According to r2SCAN, Al₄CoY [Cmcm, #63] has a C11 of 198 GPa, a C12 of 42.3 GPa, a C13 of 76.5 GPa, a C22 of 188 GPa, a C23 of 59.9 GPa and a C33 of 156 GPa.